Simulation summary

- SmCu3Fe4O12(110) (Im-3): r²SCAN E_surf 1.1 J/m^2
- Cu2MgSiTeSe3 (Pmn21): HSE06 computed band gap Eg 1.8 eV